When MoReS8W2 [P-6m2] is calculated with PBE+D3(BJ), the mean density of states in a window of roughly ±0.4 eV centred on E_F is 0.256 states/eV per atom, the spin polarization around the Fermi energy is 12.96 % and the largest atomic spin magnetic moment is 0.234 μB.